Simulation summary

the reaction Ru(cyclo[CH2CHCHCHCHCH])* → Ru* + cyclo[CH2CHCHCHCHCH]* on Ru(10-15) precovered with 11.8 O per nm², 1.35 nm² cell by r²SCAN+rVV10//rev-vdW-DF2 (remark: the same calculation in rev-vdW-DF2 missed its lab check on clean surfaces' barriers; the layer rearranges into a higher form than its reference, and a lower one may exist; an adsorbed state may be short-lived; the barrier may be too high, as the path starts above the reactants' lowest state; the search may have missed a lower arrangement of the layer; a lower path may have been missed; only an estimate, as no saddle converged) -> reverse activation barrier from the separately adsorbed products 1.30 eV